Computed values

With optB88-vdW//r2SCAN+rVV10, we obtain for the reaction Ru(tmm)(CO)3 → Ru(tmm)(CO)2* + CO (Ru(tmm)(CO)3 = tricarbonyl(trimethylenemethane)ruthenium) on a-SiO2 surface terminated by 4.1 Si-CH3 nm⁻² (supercell area of 1.45 nm²) (remark: r2SCAN+rVV10 missed its lab check on barriers; may include the release of crowding strain; one patch of a glass that a learned potential made; the saddle may be that of another motion; the slab may have a lower form) an activation barrier (from the adsorbed state) of 1.76 eV and a transition-state energy (relative to the separated reactants) of 1.04 eV.
Calculations on the etch step (*Ge)2(*SiH)SiH + H2O2(g) → (*Ge)(*SiH)SiH(OH) + *Ge(OH) (H2O2 breaking the Si-Ge back bond; Ge in place of two of the site's Si neighbours) on Si(100)-(2×1) passivated with one H per dimer atom (two per dimer) (cell area 1.18 nm²) with r2SCAN+rVV10 (remark: this method missed its lab check on barriers; a lower path may exist; a structure isn't fully relaxed) yield an activation barrier (from the adsorbed state) of 0.94 eV, a transition-state energy (relative to the separated reactants) of 0.64 eV, a reverse barrier of 4.13 eV and an overall barrier (largest rise from any state to a later one) of 0.94 eV.